First-principles data

the gas-phase protolysis BBr3 + CH3OH → BBr2OCH3 + HBr | ωB97M-V//ωB97X-D3(BJ) | quantum tunnelling correction factor at 100 °C from the Eckart model for the highest transition state: 1.7 | quantum tunnelling correction factor at 200 °C from the Eckart model for the highest transition state: 1.4 | quantum tunnelling correction factor at 300 °C from the Eckart model for the highest transition state: 1.3 | quantum tunnelling correction factor at 400 °C from the Eckart model for the highest transition state: 1.2
MoOCl3 + BH3 → MoH(O)Cl2 + BH2Cl (gas-phase ligand exchange) | ωB97M-V//ωB97X-D3(BJ) | quantum tunnelling correction factor at 100 °C from the Eckart model for the highest transition state: 1 | quantum tunnelling correction factor at 200 °C from the Eckart model for the highest transition state: 1 | quantum tunnelling correction factor at 300 °C from the Eckart model for the highest transition state: 1 | quantum tunnelling correction factor at 400 °C from the Eckart model for the highest transition state: 1
gas-phase ligand exchange Zn(CH3)2 + Zn(C2H5)2 → Zn(C2H5)(CH3) + Zn(C2H5)(CH3) | ωB97M-V//ωB97X-D3(BJ) | quantum tunnelling correction factor at 100 °C from the Eckart model for the highest transition state: 1 | quantum tunnelling correction factor at 200 °C from the Eckart model for the highest transition state: 1 | quantum tunnelling correction factor at 300 °C from the Eckart model for the highest transition state: 1 | quantum tunnelling correction factor at 400 °C from the Eckart model for the highest transition state: 1
gas-phase formation of Mo(CH3O)Cl3 and HCl from MoCl4 and CH3OH by protonolysis | ωB97M-V//ωB97X-D3(BJ) | quantum tunnelling correction factor at 100 °C from the Eckart model for the highest transition state: 1 | quantum tunnelling correction factor at 200 °C from the Eckart model for the highest transition state: 1 | quantum tunnelling correction factor at 300 °C from the Eckart model for the highest transition state: 1 | quantum tunnelling correction factor at 400 °C from the Eckart model for the highest transition state: 1